monoclinic strontium aluminum technetium oxide (SrAlTcO5) in No. 15; DFT (r2SCAN); quadrupole coupling size (Al) 2.50 MHz; highest NQR line (Al) 0.749 MHz; field gradient Vzz (Tc) 3.51 ×10²¹ V/m²; field gradient's asymmetry (Tc) 0.66; quadrupole coupling size (Tc) 10.9 MHz; highest NQR line (Tc) 1.76 MHz
triclinic RbPuGe2Cl8 in No. 2; r²SCAN+U; quadrupole coupling size (Ge) 61.1 MHz; highest NQR line (Ge) 9.96 MHz